Sr3Rh4Zn2 (C2/m) | r2SCAN meta-GGA | N(E) within ~0.2 eV of E_F 0.760 states/eV per atom
hexagonal LaNiSb (P63/mmc), substitutional Bi impurity at the Sb site, 1 in 8 | rev-vdW-DF2 | N(E) within ~0.4 eV of E_F 0.631 states/eV per atom
tetragonal Ni5Zn2As (I4/mmm), (100) surface, 9.0 Å film | r2SCAN meta-GGA | surface energy γ 1.79 J/m2
HfTi3N (Amm2) | optB86b-vdW | N(E) within ~0.4 eV of E_F 0.940 states/eV per atom
Sc6BiSe3 (P21/m) | r2SCAN meta-GGA | E_f -1.22 eV per atom
Ti3TaRu4 (P4/mmm), (110) surface, 6.5 Å film | r2SCAN meta-GGA | E_vac − E_F 4.63 eV
tetragonal Co4Pt5Ni (P4/mmm), substitutional Mn impurity at the Co site (site 2 of 2), 25% Mn | HSE06 hybrid DFT | N(E) within ~0.4 eV of E_F 0.378 states/eV per atom | spin polarization around the Fermi energy -40.47 % | total magnetization of the cell 13.73 μ_B | highest spin magnetic moment among all atomic sites 4.322 μ_B
rhombohedral Sc2SnN (R-3m), (11-20) surface, 8.2 Å film | optB88-vdW | theoretical electronic band gap 0.00 eV
La2ScTiO6 (P21/c) | r2SCAN meta-GGA | E_f -3.68 eV per atom
Nb2Cu (I4/mcm), (101) surface, 5.7 Å film | r2SCAN+SOC (remark: doubtful: it includes the strain energy of another functional's geometry) | surface energy γ 2.39 J/m2
orthorhombic Zr2AuB2 (Cmmm), substitutional Sc impurity at the Zr site, 1 in 12 | HSE06 hybrid DFT | substitution energy 0.29 eV
NbMo2SSe5, neutral Se vacancy (site 1 of 5) in a sheet, 27-atom cell | r2SCAN meta-GGA | N(E) within ~0.4 eV of E_F 0.322 states/eV per atom